DFT results

gaseous (CF3CO)2O, name: trifluoroacetic anhydride by binary-encounter-Bethe (BEB) theory on Hartree-Fock orbitals with an ωB97M-V threshold (remark: not checked against measurements) → σ_ion (total, electron impact, 12 eV) 0.00224 Å², σ_ion (total, electron impact, 15 eV) 0.159 Å², σ_ion (total, electron impact, 20 eV) 1.00 Å², σ_ion (total, electron impact, 30 eV) 4.80 Å², σ_ion (total, electron impact, 50 eV) 9.91 Å², σ_ion (total, electron impact, 70 eV) 12.3 Å²
free-standing HfO2 slab (parent phase: monoclinic P21/c, orientation: (-111), cation layers: 5), with 1 HCl taken up on each face per 44 Å² cell by r²SCAN+rVV10 (remark: the same calculation in HSE06 missed its lab check; sensitive to the arrangement of H; the k-mesh can miss a band edge) → ionization energy from the bulk VBM averaged over both surfaces 7.39 eV
atomic F adsorbed on hydroxylated α-Al2O3(0001), with 5.1 terminal OH and 5.1 bridging OH per nm², coverage 0.73 per nm² by r²SCAN+rVV10 (remark: not checked against measurements; the gap nearly closes, so it's sensitive to the cell and method; a bond of the surface opens) → Ead (negative values indicate attraction to the surface) -2.68 eV, adsorption energy with respect to 1/2 F2(g) -1.82 eV
gas-phase dissociative electron attachment e⁻ + Ir(thd)(CO)2 → Ir(CO)2 + thd⁻, thd: 2,2,6,6-tetramethyl-3,5-heptanedionato by B2GP-PLYP-D3(BJ)//ωB97X-D3(BJ) (remark: not checked against measurements) → 0 K thermochemical limit for the reaction 2.03 eV
CH3CHCHC on the silicon-terminated (021) surface of C49-phase TiSi2 (lattice parameters a < c < b) by rev-vdW-DF2 → shortest C–Si bond length between adsorbate and surface 1.87 Å, shortest C–Ti bond length between adsorbate and surface 2.19 Å, maximum C-C bond length within the adsorbate 1.53 Å, longest C-H bond length in the adsorbate 1.11 Å
wurtzite-type GaN doped with zinc on 2.08% of the cation sites and oxygen on 2.08% of the anion sites, stress-free, one quasi-random Ga47ZnN47O cell, lowest unconstrained path found for polarization reversal in 48 formula units by HSE06 on r²SCAN+rVV10 geometries → calculated energy band gap (at the transition state) 2.98 eV
the reaction RuCp2(g) + 6 O3(g) → Ru(s) + 8 CO2(g) + 2 CO(g) + 5 H2(g) by rev-vdW-DF2 (remark: this method missed its lab check, putting depositions too far uphill) → E_elec(products) − E_elec(reactants) -42.13 eV, reaction free energy at 200 °C with each gas at 1 bar -47.90 eV, reaction free energy at 300 °C with each gas at 1 bar -48.96 eV, reaction free energy at 400 °C with each gas at 1 bar -50.03 eV
c-BN, W substituting for B (W_B), neutral, 1 unpaired electron, 1e20 defects/cm³ by r²SCAN + T-matrix and Boltzmann transport (remark: this method missed its lab check; leaves out scattering by the defect's spin or reorientation; the force constants are rough) → kL (T = 300 K, boundary scattering length 20 nm) 53.6 W/m·K, kL (T = 300 K, boundary scattering length 100 nm) 125 W/m·K, kL (T = 300 K, boundary scattering length 1000 nm) 203 W/m·K
amorphous multicomponent oxide with In, Ga and Zn cations in a mole ratio of 3:1:2, In atom (bonded to 5 O at 2.09 to 2.19 Å), defect-free, quenched sample 3 by HSE06 on r²SCAN geometries (remark: such values missed their lab check, which had only other elements; a learned potential made the glass; the sign means little, as η is near 1) → nuclear quadrupole interaction constant C_Q(¹¹⁵In) 239 MHz
interstitial H in amorphous In-Ga-Zn oxide (In:Ga:Zn = 1:3:6) by HSE06 + transition-state theory with r²SCAN prefactors (remark: a learned potential made the glass; the activation energy is too high, to judge by measurements) → std. dev. over samples of the defect's diffusion activation energy, q = +1, 100–400 °C 0.12 eV
clean Si(001)-2×1, band of the antisymmetric B-H stretch of BH2 bonded to two Ge (one mode per cell) at the reacting site after the step BH3(g) → BH2* + H* (at the two atoms of one dimer (bare Ge and bare Ge)), 2.4 nm² cell by rev-vdW-DF2 (remark: not checked against measurements; the product may have lower forms) → surface-normal component of the infrared intensity per cell 0.0 km/mol
reactant complex of the gas-phase reaction CoCp(CO) + Si(OH)(CH3)(OSiH3)2 → CoH(OSi(CH3)(OSiH3)2)Cp(CO), triplet; second reactant: a molecular model of a silanol beside a methyl; surface modeled: a low-k organosilicate by r²SCAN-D4//ωB97X-D3(BJ) (remark: not checked against measurements) → H(298 K) − ΣH(free reactants, 298 K) -44.2 kJ mol⁻¹
organosilicate glass (SiCOH) with two methyl groups to three Si (modelled as Si27C18O45H54), one NH3 molecule by transition-state theory on PBE0-D3(BJ) on r²SCAN+rVV10 geometries (remark: not checked against measurements; the glass is a bond-switching model; uncertain by an order of magnitude or more; a real film may be far more permeable; in some cells a lower path may be missing, or what the saddle joins is unconfirmed, or the barrier is only a lower bound for its path, or the top is approximate, as no saddle converged) → log₁₀[P/(mol m⁻¹ s⁻¹ Pa⁻¹)] for the dilute gas at 25 °C, 5-cell median -15.9, log₁₀[P/(mol m⁻¹ s⁻¹ Pa⁻¹)] for the dilute gas at 200 °C, 5-cell median -15.5, log₁₀[P/(mol m⁻¹ s⁻¹ Pa⁻¹)] for the dilute gas at 400 °C, 5-cell median -15.3
bare W(110), reaction HfCpCl3 → C5H4Cl3Hf* + H* (by C-H scission; HfCpCl3 = trichloro(cyclopentadienyl)hafnium) at a full inhibitor layer of acetic acid (bound by AcOH → C2H3O2* + ½ H2; 7.4 per nm²), 1.48 nm² cell, gas at 10 Pa by transition-state theory on r²SCAN+rVV10 (remark: not checked against measurements; from a constrained structure, not a true saddle; the final products' energy is unknown; the inhibitors move aside, over an unknown barrier; with estimated vibrations) → lg(r_net / s⁻¹) per site, competing pathways excluded, T = 150 °C -58.5, lg(r_net / s⁻¹) per site, competing pathways excluded, T = 250 °C -47.7, lg(r_net / s⁻¹) per site, competing pathways excluded, T = 350 °C -40.3
MgO, Mg-site vacancy (V_Mg), charge 0, spin 1, about D4h symmetry, nucleus: O with 5 Mg at 2.01 to 2.06 Å, 3.05 Å from the atom with the most spin, mean of 4 alike by DD-PBE0 on HSE06 geometries (remark: HSE06, which gave the structure, may spread the hole too far; the sign means little, as η is near 1) → ¹⁷O CQ 0.86 MHz
the reaction Si2Cl6* → SiCl2SiCl3* + Cl* on Si-terminated CoSi2(111) precovered with 2.0 Co(Cp) per nm², 1.49 nm² cell by harmonic transition-state theory on optB88-vdW//rev-vdW-DF2 (remark: the same calculation in rev-vdW-DF2 missed its lab check on clean surfaces' barriers; the barrier may be too low, as DFT didn't follow the whole path) → 200 °C forward rate constant, log10(k/s⁻¹) 5.3, 300 °C forward rate constant, log10(k/s⁻¹) 6.8, 400 °C forward rate constant, log10(k/s⁻¹) 7.8, log₁₀(k_−1/s⁻¹), reverse step, per site with θ = 1 for each reacting adsorbate, T = 300 °C -6.0, log₁₀ of the reaction probability per gas-surface collision at 300 °C, without blocking by the layer -2.7
InGaZnO4 (amorphous), O atom (bonded to 1 In, 1 Ga and 2 Zn at 1.98 to 2.28 Å), defect-free, quenched sample 2 by r²SCAN (remark: such values missed their lab check; a learned potential made the glass) → nuclear quadrupole coupling constant C_Q of ¹⁷O -2.79 MHz, quadrupolar asymmetry 0.32
gas-phase reaction e + SO → O⁺ + S + 2e by r²SCAN-D4//ωB97X-D3(BJ) (remark: not checked against measurements) → 0 K thermochemical limit for the reaction 19.33 eV
o-ZrO2 (Pca2₁, polar) with 3.12% of O sites vacant and uncompensated, (001) film at 0% biaxial strain, Zr32O62 cell by r²SCAN+rVV10 → theoretical density 6.011 g/cm^3, effective phonon frequency of the polar modes 312 cm⁻¹
gas-phase electron-impact dissociative ionization LaHCl2 + e⁻ → Cl⁺ + LaHCl + 2e⁻ by ωB97M-V//ωB97X-D3(BJ) (remark: not checked against measurements) → 0 K thermochemical limit for the reaction 18.40 eV
anatase (TiO2)_8 containing 4 substitutional Sn at Ti positions, one quasi-random cell, stress-free, space group P2221 by GGA-PBEsol (remark: not checked against measurements) → lowest optical phonon frequency at q = 0 (24-atom cell, no non-analytic correction) 37 cm⁻¹, frequency of the hardest optical Γ mode in the 24-atom cell with no LO-TO correction 793 cm⁻¹
gas-phase reaction GaMe2(OiPr) + NH3 → GaMe(NH2)(OiPr) + CH4 by ωB97M(2)//PBE0-D3(BJ) (remark: not checked against measurements) → ΔH_298K for the reaction -51.9 kJ mol⁻¹
zircon-type HfSiO4, Hf-site vacancy (V_Hf), charge +2, spin 1, about C2 symmetry, nucleus: Hf with 8 O at 2.11 to 2.29 Å, 4.23 Å from the atom with the most spin, mean of 2 alike by DD-PBE0 on HSE06 geometries (remark: the state is in doubt; the isotropic part lacks core polarization) → isotropic component of the ¹⁷⁷Hf hyperfine tensor -0.59 MHz, ¹⁷⁷Hf dipolar HFC A_dip (A∥ = A_iso + 2A_dip) 0.06 MHz
gaseous Re(OH)2, name: dihydroxorhenium by r²SCAN-D4//ωB97X-D3(BJ) (remark: not checked against measurements; a ground state's spin is unsure) → first adiabatic ionization energy 7.37 eV, electron affinity at the fixed neutral geometry 0.45 eV
β-Si3N4 (No. 176), defect pair of B substituting for Si and a H interstitial defect (B_Si–H_i), net spin 0 μB at charge 0 and 1 μB at charge -1, in a metastable form at charge 0 by HSE (remark: a lower electronic state was found; one charge is never the lowest (negative U); the carrier changes its orbital on the way; one vibration describes it poorly; from an extrapolated curve; such barriers missed their lab check, and real ones can be far lower) → classical electron capture barrier at charge 0 from the configuration coordinate diagram 0.43 eV
LaPd2Si2 (I4/mmm), r2SCAN structure by LAK + Boltzmann transport with a constant mean free path (remark: the same calculation in r2SCAN missed its lab check) → Hall carrier concentration nH at 295 K (from the magnitude of the mean RH) 11.5 ×10²² cm⁻³, μH/λ at 295 K (mean free path λ in nm) 0.442 cm²/(V s)
gas-phase reaction MoOF4 + Si(NH2)4 → MoO(NH2)F3 + SiF(NH2)3, second reactant: a molecular model of an amino group; surface modeled: silicon nitride by transition-state theory with Eckart tunneling on ωB97M-V//ωB97X-D3(BJ) (remark: not checked against measurements; overstated, as the saddle lies below the reactants) → log10 of the fraction of collisions leading to reaction at 100 °C (high-pressure limit) -4.2, log10 of the fraction of collisions leading to reaction at 200 °C (high-pressure limit) -4.4, log10 of the fraction of collisions leading to reaction at 300 °C (high-pressure limit) -4.6, log10 of the fraction of collisions leading to reaction at 400 °C (high-pressure limit) -4.7
the reaction CH3N(C)CH2CH2N* → CH3NCH2CH2N* + C* on Al/Ni-terminated NiAl(110) by r²SCAN+rVV10//rev-vdW-DF2 (remark: not checked against measurements) → reaction energy with each species adsorbed separately 0.02 eV
gas-phase dissociative ionization e⁻ + GaCl(OiPr) → GaCl + OiPr⁺ (rearranged) + 2 e⁻ by CCSD(T)//ωB97X-D3(BJ) (remark: not checked against measurements) → 0 K thermochemical limit for the reaction 7.28 eV
Sn_4 cluster on low-cristobalite SiO2(101) with 4.9 single silanol groups per square nanometre, lowest form found, unreacted with the surface by rev-vdW-DF2 (remark: the same calculation in r2SCAN+rVV10 missed its lab check) → energy released per atom when isolated adatoms aggregate into the cluster (positive if exothermic) 1.77 eV, dissociation energy into adsorbed 2-atom and 2-atom clusters 3.58 eV
amorphous-phase AlOF, reaction AlH* + 2 F* → Al vacancy + AlHF2(g) at a top Al atom (originally bonded to 4 F and 2 O), in a rebuilt form of the surface, 1.39 nm² cell by RPBE//r²SCAN+rVV10 (remark: not checked against measurements; one site of one small amorphous model) → desorption energy of the volatile etch product 2.76 eV
gaseous Si(NMe2)3(OMe), name: tris(dimethylamino)(methoxy)silane by B2GP-PLYP-D3(BJ)//ωB97X-D3(BJ) (remark: not checked against measurements) → vertical ionization energy 7.96 eV, first adiabatic ionization energy 7.21 eV